Simulation summary

- PrNi2B2C (I4/mmm), element: Ni: r2SCAN, harmonic 1D u_rms(Ni) at 298 K (r2SCAN) 0.07 angstrom